DFT results

Formula & Space group & Method & Highest zone-center phonon frequency of the computed cell [1/cm] \\
\hline
rhombohedral lanthanum indate & #167 & r2SCAN+D4 & 654.2 \\
tetragonal Cs2Sr2PBi & #99 & r2SCAN & 190.0 \\
orthorhombic LuScInF7 & #38 & SevenNet-0 (machine-learned potential) & 483.0 \\
monoclinic Tl2Li3I5 & #12 & HSE06 & 301.2 \\